DFT results

hybrid DFT (HSE06) gives potassium at an interstitial site in monoclinic hafnia (in the lowest-energy configuration along its migration path) (remark: a rival form or path lies close; not checked against measurements) a minimum principal component of the elastic dipole tensor, charge state +1, Fermi level at the valence band maximum (positive for expansion) of 11.0 eV, an intermediate principal double-force moment of the defect (elastic dipole, positive = expansive), charge +1, Fermi level at the top of the valence band of 21.7 eV and a P_max(q = +1, E_F = E_VBM), largest eigenvalue of the elastic dipole tensor (positive = expansion) of 22.5 eV.
hybrid DFT (HSE06) gives silicon-site nickel in zinc blende silicon carbide (ground-state configuration in each charge state) (remark: not checked against measurements) a lowest eigenvalue of the elastic dipole tensor in charge state 0 (positive for lattice expansion) of -2.4 eV, a P_2 (q = 0), elastic dipole tensor eigenvalue with P_1 ≤ P_2 ≤ P_3 (positive for expansion) of 5.1 eV and an elastic dipole tensor, max. principal value (q = 0, > 0 for expansion) of 5.1 eV.